Calculated properties

formula & method & result \\
\hline
CH$_3$CHOH(ads) on Ni(111) & rev-vdW-DF2 & smallest bond length between C of the adsorbate and Ni of the surface 1.95 Å; smallest bond length between O of the adsorbate and Ni of the surface 2.08 Å; longest carbon-hydrogen bond length in the adsorbate 1.11 Å; C–C bond length in the adsorbate 1.51 Å; intramolecular C–O bond length of the adsorbed species 1.46 Å; intramolecular O–H bond length of the adsorbed species 0.98 Å \\
CH3N(CH2)CHCHN(CH2)CH3 adsorbed on Ni-terminated δ-Ni2Si(100) (axes b < a < c) & rev-vdW-DF2 & smallest bond length between C of the adsorbate and Ni of the surface 2.01 Å; longest carbon-nitrogen bond length in the adsorbate 1.45 Å; C–C bond length in the adsorbate 1.42 Å \\
CH$_2$N on Al/Ni-terminated NiAl(110) & rev-vdW-DF2 & smallest bond length between C of the adsorbate and Ni of the surface 2.09 Å; smallest bond length between N of the adsorbate and Al of the surface 1.94 Å; smallest bond length between N of the adsorbate and Ni of the surface 1.98 Å; intramolecular C–H bond length of the adsorbed species 1.10 Å; intramolecular C–N bond length of the adsorbed species 1.36 Å \\